We ran r2SCAN+D4 on C6H13ClN2 (space group Cmc21) (at 1 GPa) (remark: doubtful) and found that its hole effective mass (harmonic mean over directions) is 6.296 m_0.